First-principles data

| Crystal | Space group | System | Functional | Remark | ΔE‡_diss(H2O*, r²SCAN) [eV] | EFS(H2O dissociation, adjacent fragments, r²SCAN) [eV] | Energy of the H2O dissociation transition state with the r2SCAN functional [eV] |
|---|---|---|---|---|---|---|---|
| TiCo4Ga3 | I4/mmm | (100) surface | DFT-r2SCAN | on (100), O next to Ti, H to Co and Ti | 0.41 | -1.86 | -0.458 |